compound & space group & case & method & remark & result \\
\hline
HfZrO4 (HZO) & Pc & complex of Y at the Zr position and the O vacancy, 1Hf+2Zr-coordinated O site (mean 2.11 Å), net spin polarization 0 μB in the +1 charge state and 1 μB in the 0 charge state & DD-r²SCAN & - & transition level above valence band (+1/0) 4.21 eV; transition level below conduction band (+1/0) 2.12 eV \\
zinc-blende ZnS & F-43m & Pb on Zn's site, net spin 0 μB at charge +2 and 1 μB at charge +1 & HISS & this method missed its lab check & transition level above valence band (+2/+1) 0.97 eV; transition level below conduction band (+2/+1) 2.96 eV \\
InAl3As4 & P-43m & Sn on Al's site, an ordered alloy & DD-RSH-CAM & a lower state may be missing; a charge may not be stable; this method missed its lab check & transition level above valence band (+1/0) 2.01 eV; transition level below conduction band (+1/0) 0.25 eV; transition level above valence band (0/-1) 2.11 eV; transition level below conduction band (0/-1) 0.14 eV \\
an extra Ni atom in amorphous La2O3 & - & mean over cells' lowest sites & r²SCAN+rVV10 on r²SCAN geometries & not checked against measurements; a learned potential made the glass & transition level above valence band (+3/+2) 0.53 eV; transition level above valence band (+2/+1) 1.67 eV \\
zinc-blende cadmium telluride & F-43m & interstitial H atom & r²SCAN+rVV10 with HSE06 band edges & spin-orbit coupling matters here, and is left out & transition level above valence band (+1/-1) 1.18 eV; transition level below conduction band (+1/-1) 0.39 eV \\
γ-InSe & R3m & interstitial Pd & G₀W₀@r²SCAN + r²SCAN+rVV10 relaxation energies & a lower state may be missing; less sure for a partly filled d or f shell; not converged with the cell's size; not checked against measurements & transition level above valence band (+1/0) 0.24 eV \\
Pb2ZrTiO6 (PZT 50/50) & R3m & Rh at the Ti position & r²SCAN with HSE06 band edges & less sure for a partly filled d or f shell; the carriers may be the host's own; a charge may not be stable; the host's gap is unsure & transition level above valence band (-1/-3) 3.43 eV; transition level below conduction band (-1/-3) 0.45 eV \\
w-aluminum nitride & - & Na at the Al position, spin-polarized, total moment 2 μB at charge state 0 and 1 μB at charge state -1, not the lowest-energy structure but a metastable one at charge state -1 & hybrid DFT (HSE06) & - & transition level above valence band (0/-1) 1.38 eV; transition level below conduction band (0/-1) 4.21 eV \\
beta-Ga2O3 & C2/m & Zr on Ga's site next to a vacancy of Ga, on the Ga site with 4 O neighbours at a mean 1.84 Å and the Ga site with 4 O neighbours at a mean 1.84 Å, net spin 1 μB at charge -1 and 0 μB at charge -2, in a metastable form at charge -1 & hybrid DFT (HSE06) & it has rearranged away from the named sites; one charge is never the lowest (negative U) & transition level above valence band (-1/-2) 1.48 eV; transition level below conduction band (-1/-2) 2.72 eV \\
zinc-blende gallium phosphide & F-43m & Pd at the Ga position, total spin moment of 1 μB in the -2 charge state and 0 μB in the -3 charge state & DD-r²SCAN & - & transition level above valence band (-2/-3) 2.03 eV; transition level below conduction band (-2/-3) 0.33 eV \\
monoclinic HfO2 & P21/c & Al on Hf's site next to W on Hf's site, in its lowest form at each charge & hybrid DFT (HSE06) & its two charges lie on unlike sites or axes; not checked against measurements & transition level above valence band (0/-1) 3.86 eV; pressure coefficient of the transition level's height above the valence band (0/-1) 14 meV/GPa; pressure coefficient of the transition level's depth below the conduction band (0/-1) -14 meV/GPa \\
extra Fe atom in OSG (SiCOH) with a methyl group on every Si & - & average of the lowest-energy sites of the cells & HSE06 on r²SCAN geometries & not checked against measurements; the glass is a bond-switching model & transition level above valence band (+2/+1) 2.61 eV; transition level above valence band (+1/0) 3.73 eV; transition level above valence band (0/-1) 5.80 eV \\
MgZnO2 (magnesium zinc oxide) & Pmc21 & interstitial Pd atom, alloy with an ordered atomic arrangement & G₀W₀@r²SCAN + r²SCAN relaxation energies & a lower state may be missing; less sure for a partly filled d or f shell; the host's gap may be too narrow; not converged with the cell's size; not checked against measurements & transition level above valence band (+1/0) 2.47 eV \\
silicon-I & - & complex of Au on a lattice site and an interstitial Cr atom, lowest-energy structure taken separately for each charge & DFT (r2SCAN) & one charge would lose its carrier to a band & transition level above valence band (0/-1) 0.84 eV; pressure coefficient of the transition level's height above the valence band (0/-1) 2 meV/GPa; pressure coefficient of the transition level's depth below the conduction band (0/-1) -20 meV/GPa \\
α-quartz germanium dioxide & - & Pt at the Ge position & DD-RSH-CAM & spin-orbit coupling matters here, and is left out; less sure for a partly filled d or f shell; the host's gap may be too wide & transition level above valence band (-2/-4) 7.93 eV; transition level below conduction band (-2/-4) 0.45 eV \\
ZrSiO4 & I41/amd & B on O's site & G₀W₀@r²SCAN + r²SCAN relaxation energies & the host's gap may be too narrow; not converged with the cell's size; not checked against measurements & transition level above valence band (+3/+2) 4.03 eV; transition level above valence band (+2/+1) 4.03 eV \\
alpha-Al2O3 & R-3c & C on Al's site next to a vacancy of O, net spin 2 μB at charge -1 and 1 μB at charge -2 & DD-r²SCAN & the same atoms are lower as another defect; it has rearranged away from the named sites & transition level above valence band (-1/-2) 5.79 eV; transition level below conduction band (-1/-2) 4.36 eV \\
rock-salt lead selenide & Fm-3m & interstitial Al atom & r²SCAN+rVV10 with HSE06 band edges + a hydrogenic model with r²SCAN's band mass & a lower state may be missing; spin-orbit coupling matters here, and is left out; this method missed its lab check & transition level above valence band (+3/+2) 0.71 eV; transition level below conduction band (+3/+2) 0.01 eV; transition level above valence band (+2/+1) 0.72 eV; transition level below conduction band (+2/+1) 0.00 eV; transition level above valence band (+1/0) 0.72 eV; transition level below conduction band (+1/0) 0.00 eV \\
B3 aluminum arsenide & - & Ti at the Al position, lowest-energy structure taken separately for each charge & hybrid DFT (HSE06) & not checked against measurements & transition level above valence band (+1/0) 0.65 eV; pressure coefficient of the transition level's height above the valence band (+1/0) 16 meV/GPa; pressure coefficient of the transition level's depth below the conduction band (+1/0) -38 meV/GPa \\
rutile SnO2 & P42/mnm & Ga on Sn's site next to Ga on Sn's site, in its lowest form at each charge & DFT (r2SCAN) & the pair may not be bound; not checked against measurements & transition level above valence band (-1/-2) 0.61 eV; pressure coefficient of the transition level's height above the valence band (-1/-2) 3 meV/GPa; pressure coefficient of the transition level's depth below the conduction band (-1/-2) 50 meV/GPa \\
cubic strontium titanate & - & Ir at the Sr position & hybrid DFT (HSE06) & spin-orbit coupling matters here, and is left out; less sure for a partly filled d or f shell; the host's gap is unsure & transition level above valence band (+1/-1) 2.45 eV; transition level below conduction band (+1/-1) 0.88 eV \\
rutile titanium dioxide & - & Hg at the Ti position, total spin moment of 0 μB in the +2 charge state and 1 μB in the +1 charge state & DD-r²SCAN & one charge is never the lowest (negative U); depends on the cell's size & transition level above valence band (+2/+1) 0.95 eV; transition level below conduction band (+2/+1) 2.53 eV \\
InGaZnO4 (IGZO) & P2/m & complex of N at the O position and Sn at the In position, ordered cations, In site: 6 O, ⟨d⟩ = 2.19 Å, O site: 1 Ga + 3 In, ⟨d⟩ = 2.15 Å, M = 1 μB (q = +1) and 0 μB (q = 0) & DFT (r2SCAN) & the pair isn't bound at some charges; this method missed its lab check & transition level above valence band (+1/0) 0.14 eV; transition level below conduction band (+1/0) 1.65 eV \\
4H-silicon carbide & - & complex of Mg at the Si position and Sc at the Si position, lowest-energy structure taken separately for each charge & hybrid DFT (HSE06) & the spin is unsure; not checked against measurements & transition level above valence band (0/-1) 0.68 eV; pressure coefficient of the transition level's height above the valence band (0/-1) -1 meV/GPa; pressure coefficient of the transition level's depth below the conduction band (0/-1) 4 meV/GPa \\